Relaxed structures from a DFT study of SiHCl3 adsorbed on Ru/Si-terminated CsCl-type RuSi(110) precovered with 6.2 CO per nm²

They can include metastable forms and reference structures, such as a clean host or a free molecule. Learned potentials proposed many of the starting structures, and made any amorphous part.

A slab (C6Cl3HO6Ru32Si33), relaxed in rev-vdW-DF2 with the first 32 atoms held:
81
Lattice="10.1525 0 0 -3.3842 9.5719 0 0 0 25" pbc="T T F"
Ru 0.846 1.196 6
Si 3.384 1.196 6
Ru 5.922 1.196 6
Si 8.46 1.196 6
Si 0 3.59 6
Ru 2.538 3.59 6
Si 5.076 3.59 6
Ru 7.614 3.59 6
Ru -0.846 5.982 6
Si 1.692 5.982 6
Ru 4.23 5.982 6
Si 6.768 5.982 6
Si -1.692 8.375 6
Ru 0.846 8.375 6
Si 3.384 8.375 6
Ru 5.922 8.375 6
Si 0 0 8.072
Ru 2.538 0 8.072
Si 5.076 0 8.072
Ru 7.614 0 8.072
Ru -0.846 2.393 8.072
Si 1.692 2.393 8.072
Ru 4.23 2.393 8.072
Si 6.768 2.393 8.072
Si -1.692 4.786 8.072
Ru 0.846 4.786 8.072
Si 3.384 4.786 8.072
Ru 5.922 4.786 8.072
Ru -2.538 7.179 8.072
Si 0 7.179 8.072
Ru 2.538 7.179 8.072
Si 5.076 7.179 8.072
Ru 2.584 3.552 10.118
Ru 4.303 5.927 10.134
Ru -0.925 6.03 10.133
Si 1.691 5.985 10.131
Ru 0.795 8.405 10.117
Ru 0.838 1.198 10.176
Si 3.379 1.19 10.161
Ru 5.925 1.188 10.175
Si 8.461 1.198 10.164
Si 0.025 3.622 10.159
Si 5.078 3.576 10.165
Ru 7.641 3.57 10.169
Si 6.766 5.977 10.156
Si 3.358 8.346 10.155
Si -1.701 8.376 10.167
Ru 5.89 8.39 10.168
Ru 0.843 4.851 12.071
Ru 2.552 7.126 12.071
Si 10.115 0.001 12.194
Si 6.802 2.389 12.192
Si 1.701 2.487 12.204
Si -1.647 4.808 12.2
Si 5.031 7.165 12.196
Si 1.675 9.48 12.199
Ru -0.783 2.386 12.349
Ru 4.178 2.393 12.304
Ru 5.968 4.72 12.321
Si 3.341 4.779 12.301
Si 0.053 7.179 12.336
Ru 7.536 7.208 12.32
Ru -0.82 9.525 12.304
Ru 7.556 0.02 12.352
C 2.254 0.211 14.169
C 4.469 2.149 14.175
C -0.852 2.554 14.236
C 5.856 4.769 14.218
C 7.618 7.162 14.222
C 4.178 9.446 14.239
H 3.457 6.603 15.036
O 2.038 0.392 15.289
O 4.664 1.969 15.298
O -0.909 2.649 15.385
O 5.771 4.791 15.37
O -2.491 7.133 15.375
O 4.177 9.356 15.391
Cl 1.972 4.337 16.023
Cl 0.939 7.518 16.111
Si 2.579 6.289 16.182
Cl 3.568 6.562 17.939

A slab (C6Cl3HO6Ru32Si33), relaxed in rev-vdW-DF2 with the first 32 atoms held:
81
Lattice="10.1525 0 0 -3.3842 9.5719 0 0 0 25" pbc="T T F"
Ru 0.846 1.196 6
Si 3.384 1.196 6
Ru 5.922 1.196 6
Si 8.46 1.196 6
Si 0 3.59 6
Ru 2.538 3.59 6
Si 5.076 3.59 6
Ru 7.614 3.59 6
Ru -0.846 5.982 6
Si 1.692 5.982 6
Ru 4.23 5.982 6
Si 6.768 5.982 6
Si -1.692 8.375 6
Ru 0.846 8.375 6
Si 3.384 8.375 6
Ru 5.922 8.375 6
Si 0 0 8.072
Ru 2.538 0 8.072
Si 5.076 0 8.072
Ru 7.614 0 8.072
Ru -0.846 2.393 8.072
Si 1.692 2.393 8.072
Ru 4.23 2.393 8.072
Si 6.768 2.393 8.072
Si -1.692 4.786 8.072
Ru 0.846 4.786 8.072
Si 3.384 4.786 8.072
Ru 5.922 4.786 8.072
Ru -2.538 7.179 8.072
Si 0 7.179 8.072
Ru 2.538 7.179 8.072
Si 5.076 7.179 8.072
Ru 2.609 3.533 10.132
Ru 4.277 5.945 10.117
Ru -0.897 6.016 10.118
Si 1.695 5.982 10.13
Ru 0.772 8.427 10.133
Ru 0.821 1.216 10.17
Si 3.382 1.194 10.156
Ru 5.947 1.173 10.169
Si 8.462 1.198 10.163
Si 0.023 3.624 10.159
Si 5.081 3.583 10.167
Ru 7.621 3.583 10.176
Si 6.765 5.978 10.161
Si 3.364 8.342 10.155
Si -1.703 8.374 10.165
Ru 5.913 8.378 10.175
Ru 0.906 4.807 12.071
Ru 2.486 7.171 12.07
Si 10.138 0.032 12.19
Si 1.699 2.446 12.201
Si 6.783 2.36 12.193
Si -1.608 4.828 12.202
Si 4.995 7.133 12.199
Si 1.692 9.524 12.197
Ru 2.47 0.024 12.321
Ru 4.281 2.339 12.32
Ru 9.284 2.449 12.349
Si 3.367 4.831 12.336
Ru 5.878 4.798 12.305
Ru -2.521 7.138 12.303
Si 0.009 7.139 12.305
Ru 4.264 9.528 12.353
C 4.242 2.381 14.224
C -0.698 2.461 14.237
C 6.219 4.599 14.171
C 7.304 7.331 14.175
C -0.86 9.528 14.221
C 4.145 9.481 14.241
H 1.692 7.883 15.045
O 6.46 4.462 15.292
O 7.066 7.458 15.297
O 4.223 2.4 15.377
O -0.594 2.459 15.387
O -0.829 9.471 15.374
O 4.075 9.451 15.394
Cl 0.03 5.745 16.033
Cl 3.373 5.786 16.101
Si 1.684 6.946 16.187
Cl 1.637 7.965 17.947

A slab (C6Cl3HO6Ru32Si33), relaxed in rev-vdW-DF2 with the first 32 atoms held:
81
Lattice="10.1525 0 0 -3.3842 9.5719 0 0 0 25" pbc="T T F"
Ru 0.846 1.196 6
Si 3.384 1.196 6
Ru 5.922 1.196 6
Si 8.46 1.196 6
Si 0 3.59 6
Ru 2.538 3.59 6
Si 5.076 3.59 6
Ru 7.614 3.59 6
Ru -0.846 5.982 6
Si 1.692 5.982 6
Ru 4.23 5.982 6
Si 6.768 5.982 6
Si -1.692 8.375 6
Ru 0.846 8.375 6
Si 3.384 8.375 6
Ru 5.922 8.375 6
Si 0 0 8.072
Ru 2.538 0 8.072
Si 5.076 0 8.072
Ru 7.614 0 8.072
Ru -0.846 2.393 8.072
Si 1.692 2.393 8.072
Ru 4.23 2.393 8.072
Si 6.768 2.393 8.072
Si -1.692 4.786 8.072
Ru 0.846 4.786 8.072
Si 3.384 4.786 8.072
Ru 5.922 4.786 8.072
Ru -2.538 7.179 8.072
Si 0 7.179 8.072
Ru 2.538 7.179 8.072
Si 5.076 7.179 8.072
Ru 0.917 1.141 10.132
Si 0.003 3.59 10.13
Ru 2.586 3.552 10.117
Ru 7.563 3.623 10.118
Ru -0.92 6.034 10.133
Si 3.389 1.191 10.166
Ru 5.929 1.191 10.176
Si 8.484 1.232 10.16
Si 5.074 3.585 10.161
Si 1.672 5.949 10.155
Ru 4.221 5.986 10.175
Si 6.758 5.982 10.165
Si -1.694 8.373 10.156
Ru 0.871 8.353 10.169
Si 3.386 8.377 10.163
Ru 5.898 8.396 10.17
Ru -0.786 2.416 12.07
Ru 0.795 4.778 12.07
Si 0.009 0.056 12.201
Si 6.853 2.437 12.202
Si 3.303 4.742 12.198
Si 0 7.131 12.196
Si 5.063 7.213 12.189
Si 1.709 9.542 12.192
Ru 7.594 0.058 12.349
Si 1.676 2.438 12.337
Ru 4.188 2.406 12.305
Ru 5.939 4.748 12.303
Si 8.47 4.748 12.306
Ru 7.548 7.203 12.321
Ru -0.795 9.521 12.32
Ru 2.571 7.137 12.353
C 7.766 0.079 14.237
C 4.527 2.215 14.172
C 5.609 4.947 14.174
C 2.46 7.093 14.241
C 7.598 7.143 14.221
C -0.819 9.555 14.224
H 0.007 5.507 15.036
O 4.768 2.085 15.294
O 5.369 5.079 15.294
O 7.871 0.085 15.387
O 2.396 7.066 15.395
O 7.625 7.094 15.374
O -0.825 9.57 15.377
Cl 8.482 3.389 16.04
Cl 1.673 3.405 16.107
Si -0.007 4.579 16.185
Cl -0.046 5.612 17.937

A slab (C6Cl3HO6Ru32Si33), relaxed in rev-vdW-DF2 with the first 32 atoms held:
81
Lattice="10.1525 0 0 -3.3842 9.5719 0 0 0 25" pbc="T T F"
Ru 0.846 1.196 6
Si 3.384 1.196 6
Ru 5.922 1.196 6
Si 8.46 1.196 6
Si 0 3.59 6
Ru 2.538 3.59 6
Si 5.076 3.59 6
Ru 7.614 3.59 6
Ru -0.846 5.982 6
Si 1.692 5.982 6
Ru 4.23 5.982 6
Si 6.768 5.982 6
Si -1.692 8.375 6
Ru 0.846 8.375 6
Si 3.384 8.375 6
Ru 5.922 8.375 6
Si 0 0 8.072
Ru 2.538 0 8.072
Si 5.076 0 8.072
Ru 7.614 0 8.072
Ru -0.846 2.393 8.072
Si 1.692 2.393 8.072
Ru 4.23 2.393 8.072
Si 6.768 2.393 8.072
Si -1.692 4.786 8.072
Ru 0.846 4.786 8.072
Si 3.384 4.786 8.072
Ru 5.922 4.786 8.072
Ru -2.538 7.179 8.072
Si 0 7.179 8.072
Ru 2.538 7.179 8.072
Si 5.076 7.179 8.072
Ru 0.782 1.231 10.125
Ru -0.793 5.932 10.122
Ru 0.902 8.322 10.123
Si -1.685 8.388 10.132
Ru 5.853 8.411 10.126
Si 3.36 1.167 10.156
Ru 5.898 1.197 10.169
Si 8.447 1.185 10.163
Si -0.012 3.574 10.157
Ru 2.547 3.568 10.173
Si 5.076 3.591 10.162
Ru 7.595 3.599 10.171
Si 1.687 5.962 10.163
Ru 4.247 5.963 10.177
Si 6.797 6.025 10.161
Si 3.376 8.357 10.156
Ru -2.494 7.249 12.071
Ru -0.85 9.556 12.075
Si 1.678 2.327 12.219
Si 6.742 2.403 12.165
Si 3.4 4.755 12.187
Si -1.685 4.883 12.19
Si 5.155 7.217 12.195
Si 1.633 9.523 12.198
Si 0.035 0 12.346
Ru 9.267 2.341 12.306
Ru 4.227 2.396 12.35
Ru 0.813 4.724 12.314
Ru 2.513 7.113 12.311
Si -0.016 7.208 12.334
Ru 4.168 9.532 12.316
Ru 5.958 4.824 12.351
C 7.43 0.054 14.214
C 4.318 2.229 14.234
C 8.951 2.598 14.168
C 0.911 4.664 14.214
C 5.997 4.866 14.242
C 2.801 6.953 14.186
O 8.702 2.787 15.279
O 3.016 6.823 15.313
O 7.331 0.109 15.363
O 4.42 2.133 15.38
O 0.965 4.615 15.366
O 6.007 4.868 15.397
Cl 0.082 8.311 16.022
Cl 6.929 7.813 16.101
Cl 1.359 1.341 16.201
Si -1.696 8.983 16.786
H -1.642 8.919 18.258

A slab (C6Cl3HO6Ru32Si33), relaxed in rev-vdW-DF2 with the first 32 atoms held:
81
Lattice="10.1525 0 0 -3.3842 9.5719 0 0 0 25" pbc="T T F"
Ru 0.846 1.196 6
Si 3.384 1.196 6
Ru 5.922 1.196 6
Si 8.46 1.196 6
Si 0 3.59 6
Ru 2.538 3.59 6
Si 5.076 3.59 6
Ru 7.614 3.59 6
Ru -0.846 5.982 6
Si 1.692 5.982 6
Ru 4.23 5.982 6
Si 6.768 5.982 6
Si -1.692 8.375 6
Ru 0.846 8.375 6
Si 3.384 8.375 6
Ru 5.922 8.375 6
Si 0 0 8.072
Ru 2.538 0 8.072
Si 5.076 0 8.072
Ru 7.614 0 8.072
Ru -0.846 2.393 8.072
Si 1.692 2.393 8.072
Ru 4.23 2.393 8.072
Si 6.768 2.393 8.072
Si -1.692 4.786 8.072
Ru 0.846 4.786 8.072
Si 3.384 4.786 8.072
Ru 5.922 4.786 8.072
Ru -2.538 7.179 8.072
Si 0 7.179 8.072
Ru 2.538 7.179 8.072
Si 5.076 7.179 8.072
Ru 5.999 1.149 10.132
Ru 0.773 1.25 10.133
Si 3.385 1.194 10.13
Ru 2.49 3.627 10.118
Ru 0.897 8.344 10.117
Si 8.462 1.2 10.156
Si -0.003 3.601 10.165
Si 5.051 3.556 10.159
Ru 7.588 3.607 10.17
Ru -0.852 5.99 10.175
Si 1.696 5.987 10.161
Ru 4.238 5.979 10.176
Si 6.768 5.981 10.163
Si -1.667 8.405 10.155
Si 3.392 8.373 10.167
Ru 5.953 8.36 10.169
Ru 2.527 0.052 12.07
Ru 4.23 2.329 12.07
Si 0.045 0.016 12.197
Si 6.72 2.368 12.2
Si 3.373 4.693 12.202
Si 8.426 4.789 12.19
Si 5.112 7.176 12.193
Si 0.016 7.271 12.199
Si 5.027 0 12.336
Si 1.732 2.398 12.306
Ru 9.262 2.45 12.321
Ru 0.891 4.784 12.304
Ru 5.861 4.788 12.349
Ru 2.512 7.218 12.305
Ru 4.299 9.542 12.32
Ru -2.485 7.162 12.353
C -0.811 2.421 14.221
C 5.91 4.62 14.237
C 0.599 5.027 14.175
C 2.813 6.962 14.171
C -2.482 7.29 14.241
C 4.24 9.567 14.224
H 1.582 0.568 15.051
O 0.401 5.208 15.297
O 3.021 6.779 15.292
O 7.594 0.008 15.377
O -0.75 2.41 15.374
O 5.949 4.521 15.386
O -2.478 7.366 15.394
Cl 3.053 2.844 16.035
Cl 0.737 9.248 16.098
Si 2.468 0.885 16.19
Cl 1.497 0.592 17.954

A slab (C6Cl3HO6Ru32Si33), relaxed in rev-vdW-DF2 with the first 32 atoms held:
81
Lattice="10.1525 0 0 -3.3842 9.5719 0 0 0 25" pbc="T T F"
Ru 0.846 1.196 6
Si 3.384 1.196 6
Ru 5.922 1.196 6
Si 8.46 1.196 6
Si 0 3.59 6
Ru 2.538 3.59 6
Si 5.076 3.59 6
Ru 7.614 3.59 6
Ru -0.846 5.982 6
Si 1.692 5.982 6
Ru 4.23 5.982 6
Si 6.768 5.982 6
Si -1.692 8.375 6
Ru 0.846 8.375 6
Si 3.384 8.375 6
Ru 5.922 8.375 6
Si 0 0 8.072
Ru 2.538 0 8.072
Si 5.076 0 8.072
Ru 7.614 0 8.072
Ru -0.846 2.393 8.072
Si 1.692 2.393 8.072
Ru 4.23 2.393 8.072
Si 6.768 2.393 8.072
Si -1.692 4.786 8.072
Ru 0.846 4.786 8.072
Si 3.384 4.786 8.072
Ru 5.922 4.786 8.072
Ru -2.538 7.179 8.072
Si 0 7.179 8.072
Ru 2.538 7.179 8.072
Si 5.076 7.179 8.072
Ru 0.839 1.202 10.077
Si 3.373 1.166 10.142
Si 8.473 1.22 10.147
Si -0.018 3.57 10.147
Ru 7.539 3.643 10.145
Ru 0.899 8.338 10.136
Si -1.667 8.396 10.143
Ru 5.933 1.19 10.175
Ru 2.544 3.577 10.17
Si 5.065 3.588 10.163
Ru -0.836 5.974 10.175
Si 1.69 5.976 10.161
Ru 4.216 5.992 10.175
Si 6.766 5.994 10.163
Si 3.39 8.38 10.161
Ru 5.936 8.375 10.169
Ru 2.517 0.016 12.087
Ru 9.274 2.417 12.083
Si 0.029 0.05 12.217
Si 1.655 2.349 12.218
Si 6.788 2.411 12.223
Si 3.372 4.77 12.195
Si 8.45 4.763 12.224
Si 0.01 7.2 12.234
Si 5.087 7.196 12.195
Si 1.675 9.555 12.234
Ru 4.264 2.342 12.325
Ru 0.879 4.738 12.328
Ru 5.859 4.83 12.336
Ru -2.479 7.164 12.321
Ru 2.505 7.203 12.336
Ru 4.286 9.557 12.328
C 7.639 0.199 14.211
C 4.068 2.381 14.202
C 0.669 4.697 14.212
C 5.972 4.749 14.234
C 2.745 7.033 14.215
C -2.596 7.341 14.2
O 7.457 7.415 15.349
O 7.619 0.342 15.357
O 3.97 2.438 15.353
O 0.531 4.668 15.358
O 6.042 4.696 15.384
O 2.919 6.91 15.35
Cl 0.902 1.153 15.914
Cl 0.245 8.778 16.086
Si 2.293 0.322 17.178
H 3.015 1.394 17.884
Cl -2.037 8.688 18.522

A slab (C6O6Ru32Si32), relaxed in rev-vdW-DF2 with the first 32 atoms held:
76
Lattice="10.1525 0 0 -3.3842 9.5719 0 0 0 25" pbc="T T F"
Ru 0.846 1.196 6
Si 3.384 1.196 6
Ru 5.922 1.196 6
Si 8.46 1.196 6
Si 0 3.59 6
Ru 2.538 3.59 6
Si 5.076 3.59 6
Ru 7.614 3.59 6
Ru -0.846 5.982 6
Si 1.692 5.982 6
Ru 4.23 5.982 6
Si 6.768 5.982 6
Si -1.692 8.375 6
Ru 0.846 8.375 6
Si 3.384 8.375 6
Ru 5.922 8.375 6
Si 0 0 8.072
Ru 2.538 0 8.072
Si 5.076 0 8.072
Ru 7.614 0 8.072
Ru -0.846 2.393 8.072
Si 1.692 2.393 8.072
Ru 4.23 2.393 8.072
Si 6.768 2.393 8.072
Si -1.692 4.786 8.072
Ru 0.846 4.786 8.072
Si 3.384 4.786 8.072
Ru 5.922 4.786 8.072
Ru -2.538 7.179 8.072
Si 0 7.179 8.072
Ru 2.538 7.179 8.072
Si 5.076 7.179 8.072
Ru 2.61 3.536 10.134
Ru 4.278 5.948 10.118
Ru -0.894 6.016 10.118
Si 1.692 5.983 10.133
Ru 0.774 8.428 10.135
Ru 0.82 1.219 10.167
Si 3.384 1.196 10.157
Ru 5.949 1.174 10.167
Si 8.46 1.196 10.162
Si 0.02 3.624 10.159
Si 5.084 3.586 10.167
Ru 7.619 3.586 10.175
Si 6.768 5.982 10.159
Si 3.364 8.341 10.159
Si -1.7 8.379 10.167
Ru 5.918 8.379 10.175
Ru 0.902 4.797 12.074
Ru 2.483 7.168 12.074
Si -0.012 0.036 12.197
Si 1.689 2.439 12.199
Si 6.78 2.357 12.197
Si -1.616 4.828 12.197
Si 5 7.137 12.197
Si 1.695 9.526 12.199
Ru 2.471 0.044 12.316
Ru 4.296 2.347 12.316
Ru 9.272 2.448 12.348
Si 3.367 4.833 12.316
Ru 5.885 4.814 12.303
Ru -2.502 7.149 12.303
Si 0.017 7.132 12.315
Ru 4.265 9.518 12.348
C -0.72 2.495 14.236
C 4.168 2.455 14.213
C 6.19 4.623 14.177
C 7.345 7.338 14.177
C -0.786 9.508 14.213
C 4.105 9.471 14.236
O 6.4 4.497 15.305
O 7.134 7.463 15.305
O -0.62 2.531 15.385
O 4.083 2.532 15.361
O -0.703 9.429 15.361
O 4.006 9.435 15.386
